First-principles data

Calculations on tetragonal HfN<sub>2</sub>Zn (space group #122) with DFT (LDA) yield a calculated smallest direct gap of 2.566 eV.